DFT results

RPBE predicts that CrTi3N (No. 221) (P = 1.5 GPa) has an average DOS within approximately ±0.2 eV of the Fermi level of 1.004 states/eV per atom, a spin polarization near the Fermi level of 11.79 % and a largest atomic spin magnetic moment of 2.058 μB.